Calculated properties

BaAu₂SnS₄ (I222) by r2SCAN+SOC => electron band mass 0.40 m₀
Cu2CrS4 (I-42m) by rVV10 (remark: doubtful: the gap is so narrow that the bands may be inverted) => electron band mass 1.55 m₀
Mg₂VBr₆ (C2/m) by rev-vdW-DF2 (remark: doubtful: differences from other cells or methods may come from unequal k-meshes, smearings or other settings) => electron band mass 1.70 m₀
BeZnGe₂As₄ (I4̄) by DFT (r2SCAN) => electron band mass 0.21 m₀